Sr2In3Bi3 (space group Pmmm), (010) surface, ending in 2 In (out of In3Bi) over Sr2Bi2; r²SCAN+rVV10; vacuum work function 4.09 eV
(110)-oriented eta-Cu3OTi3 surface, a half-occupied layer of Cu termination above 2 Ti; r2SCAN; vacuum work function 3.73 eV
SrCo2GeN (space group Cmcm), (112) surface, ending in Co over Ge; r2SCAN; vacuum work function 3.39 eV
TiTaGeC (space group P63mc), (10-11) surface, ending in Ta over C; r2SCAN; vacuum work function 3.98 eV
(101)-oriented CoLaMg4 surface (space group Pmma), La termination above Mg; r2SCAN; vacuum work function 3.13 eV
In2BiSb (space group I-42d), (101) surface, ending in Bi over In; r²SCAN+rVV10; vacuum work function 4.41 eV
(110)-oriented Ba3Bi4O12 surface (space group Im-3m), a half-occupied layer of Ba2Bi2 termination above O; r2SCAN; vacuum work function 5.58 eV
(110)-oriented FeGa12Tb4 surface (space group Im-3m), a half-occupied layer of Ga termination above Tb2Ga2; r2SCAN; vacuum work function 3.92 eV
(001)-oriented Ge2Ru2Sm surface (space group I4/mmm), a half-occupied layer of Sm termination above Ge; r2SCAN; vacuum work function 2.53 eV
(010)-oriented Al9Co2 surface (space group P2_1/c), Al termination above Al; r2SCAN; vacuum work function 4.34 eV
(112)-oriented eta-Mn3N2 surface (space group I4/mmm), MnN termination above Mn; r2SCAN; vacuum work function 3.85 eV
Mg2Ni3Ga (space group R-3m), (10-11) surface, ending in half a plane of Mg over Ni; r2SCAN; vacuum work function 3.94 eV
(001)-oriented GeN2Zr4 surface (space group Cmcm), Zr termination above N; r2SCAN; vacuum work function 3.49 eV
(111)-oriented L21 GeMnNi2 surface, a half-occupied layer of Mn termination above Ni; r2SCAN; vacuum work function 3.82 eV
Bi2Se (space group P-3m1), (01-12) surface, ending in Bi over Bi and Se; r²SCAN+rVV10; vacuum work function 4.21 eV
(001)-oriented Ba3GaInSn2 surface (space group Imm2), Ba termination above Sn and Ga; r2SCAN; vacuum work function 1.86 eV